Task: estimate the PBEsol on HSE06 bands with spin–orbit coupling result for CsPd2H (space group Fd-3m) (remark: doubtful).
Answer: orientation-averaged electron mobility at room temperature 23.96 cm² V⁻¹ s⁻¹

Task: estimate the PBEsol on HSE06 bands with spin–orbit coupling result for LiScPtSn (space group F-43m) (+1% biaxial strain in the (001) plane).
Answer: orientation-averaged electron mobility at room temperature 23.68 cm² V⁻¹ s⁻¹, electron mobility at room temperature averaged over directions in the strained plane 27.76 cm² V⁻¹ s⁻¹, cross-plane electron mobility (normal to the strained plane, 300 K) 15.51 cm² V⁻¹ s⁻¹, Tr(μh)/3 at room temperature 160.1 cm² V⁻¹ s⁻¹, mean μp within the strained plane at room temperature 157.9 cm² V⁻¹ s⁻¹ and μh (300 K, perpendicular to the strained plane) 164.5 cm² V⁻¹ s⁻¹

Q: What does PBEsol on HSE06 bands with spin–orbit coupling give for ZnHfN2 (space group P3m1) (+3% uniaxial strain along [0001])?
A: The orientation-averaged electron mobility at room temperature is 19.30 cm² V⁻¹ s⁻¹, the μe along the stress axis at room temperature is 10.78 cm² V⁻¹ s⁻¹, the mean transverse electron mobility (⊥ to the loading axis, 300 K) is 23.55 cm² V⁻¹ s⁻¹, the Tr(μh)/3 at room temperature is 113.5 cm² V⁻¹ s⁻¹, the hole mobility along the stress direction at room temperature is 52.92 cm² V⁻¹ s⁻¹ and the mean transverse hole mobility μh (⊥ loading axis, T = 300 K) is 143.8 cm² V⁻¹ s⁻¹.

Task: estimate the PBEsol on HSE06 bands with spin–orbit coupling result for h-MgO (space group P63/mmc).
Answer: orientation-averaged electron mobility at room temperature 261.2 cm² V⁻¹ s⁻¹, in-plane (basal) electron mobility at room temperature 275.7 cm² V⁻¹ s⁻¹, electron mobility along the c axis at room temperature 232.2 cm² V⁻¹ s⁻¹, electron mobility at room temperature averaged over directions in the strained plane 253.9 cm² V⁻¹ s⁻¹ and cross-plane electron mobility (normal to the strained plane, 300 K) 275.7 cm² V⁻¹ s⁻¹
Measurements on MgO (Fm-3m) find an electron mobility of 10 cm²/(V s).

Q: What does PBEsol on HSE06 bands with spin–orbit coupling give for InGaAl2N4 (space group I-42m) (-1.2% biaxial strain in the (001) plane)?
A: The orientation-averaged electron mobility at room temperature is 863.0 cm² V⁻¹ s⁻¹, the electron mobility at room temperature averaged over directions in the strained plane is 891.3 cm² V⁻¹ s⁻¹, the cross-plane electron mobility (normal to the strained plane, 300 K) is 806.2 cm² V⁻¹ s⁻¹, the Tr(μh)/3 at room temperature is 55.65 cm² V⁻¹ s⁻¹, the mean μp within the strained plane at room temperature is 57.26 cm² V⁻¹ s⁻¹ and the μh (300 K, perpendicular to the strained plane) is 52.41 cm² V⁻¹ s⁻¹.

Q: What does PBEsol on HSE06 bands with spin–orbit coupling give for Zn2OS (space group I-42d) (-3.6% biaxial strain in the (100) plane)?
A: The orientation-averaged electron mobility at room temperature is 395.7 cm² V⁻¹ s⁻¹, the electron mobility at room temperature averaged over directions in the strained plane is 398.5 cm² V⁻¹ s⁻¹, the cross-plane electron mobility (normal to the strained plane, 300 K) is 390.1 cm² V⁻¹ s⁻¹, the Tr(μh)/3 at room temperature is 23.43 cm² V⁻¹ s⁻¹, the mean μp within the strained plane at room temperature is 28.79 cm² V⁻¹ s⁻¹ and the μh (300 K, perpendicular to the strained plane) is 12.70 cm² V⁻¹ s⁻¹.

Q: What does PBEsol on HSE06 bands with spin–orbit coupling give for zinc-blende CdS (+1.5% shear strain between [110] and [001])?
A: The orientation-averaged electron mobility at room temperature is 416.8 cm² V⁻¹ s⁻¹ and the Tr(μh)/3 at room temperature is 33.09 cm² V⁻¹ s⁻¹.
When unstrained CdS (hexagonal, P63mc) is measured, the hole mobility is 50 cm²/(V s) (300 K, highest reported). When unstrained CdS (sphalerite, F-43m) is measured, the electron mobility is 20 cm²/(V s).

Q: What does PBEsol on HSE06 bands with spin–orbit coupling give for MgZnO2 (space group I41/amd) (-1.5% biaxial strain in the (001) plane)?
A: The orientation-averaged electron mobility at room temperature is 213.7 cm² V⁻¹ s⁻¹, the electron mobility at room temperature averaged over directions in the strained plane is 230.5 cm² V⁻¹ s⁻¹ and the cross-plane electron mobility (normal to the strained plane, 300 K) is 180.2 cm² V⁻¹ s⁻¹.